Compound; System; Method; Remark; Result
otherwise H-terminated Si(110); band of the symmetric Si-H stretch of SiH3 bonded to Si (one mode per cell) at the reacting site after the step SiH3Cl(g) → SiH3* + Cl* (at two bonded surface atoms (bare Si and bare Si)), 1.3 nm² cell; DFT-PBEsol; "not checked against measurements; the product may have lower forms; rough, from few k-points"; IR band intensity per simulation cell (sum over both field directions parallel to the surface) 23 km/mol
amorphous SiO2 with 4.1 OH per nm²; "band of the bend of OH bonded to Si (mixed with the Si-O stretch of OH bonded to Si; motion of the slab's own bonds; the 4th highest in wavenumber of 4 such; one mode per cell) at the reacting site before the step O-H* + Hf(NEtMe)4 → O-Hf(NEtMe)3* + HNEtMe, 1.5 nm² cell"; rev-vdW-DF2; "not checked against measurements; one small patch, and a learned potential made the glass; less sure, as it couples to atoms that were held"; I_IR per cell (E ⊥ surface) 15 km/mol